[SevenNet-l3i5 (machine-learned potential)] Cd1 S2 Se4 Zn5 (#157): formation energy = -0.71 eV/atom
[DFT (LDA)] HfZr2STe5 (Cm) (remark: doubtful: it includes the strain energy of another functional's geometry): formation energy = -0.98 eV/atom
[rVV10] PtSSe (Pm): formation energy = -0.40 eV/atom
[hybrid DFT (HSE06)] Cl6 K1 Li1 Pd1 (#149): formation energy = -1.16 eV/atom
[r2SCAN+D3(BJ)] Ag2 Te3 (#71): formation energy = 0.05 eV/atom
[DFT (r2SCAN)] Cu2 S3 Zr1 (#12): formation energy = -1.05 eV/atom
[SevenNet-l3i5 (machine-learned potential)] Al5 Ni4 Ru1 (#12): formation energy = -0.70 eV/atom
[hybrid DFT (HSE06)] Al1 Cu2 Fe1 O4 (#164) (remark: doubtful: it includes the strain energy of another functional's geometry): formation energy = -1.71 eV/atom
[PBEsol+D3(BJ)] CuBSTe (I212121) (remark: doubtful: it includes the strain energy of another functional's geometry): formation energy = -0.06 eV/atom
[rVV10] Hf2 S4 Se2 V1 (#12): formation energy = -1.27 eV/atom
[hybrid DFT (HSE06)] AuAgCuIn3 (C2/m) (remark: doubtful: it includes the strain energy of another functional's geometry): formation energy = -0.04 eV/atom
[SOGGA] As3 Ga1 In4 Sb2 (#8) (remark: doubtful: it includes the strain energy of another functional's geometry): formation energy = -0.09 eV/atom
[vdW-DF-cx] Ag2 Au6 In1 Sb1 (#5): formation energy = -0.03 eV/atom
[DFT-PBEsol] Co2 Cu3 Ni1 (#156): formation energy = 0.08 eV/atom
[MACE-MPA-0 (machine-learned potential)] Ga5 In1 S4 Se1 Te1 (#8) (remark: doubtful: it includes the strain energy of another functional's geometry): formation energy = -0.56 eV/atom
[DFT-PBEsol] As1 Cd2 Ge2 P3 (#5): formation energy = -0.08 eV/atom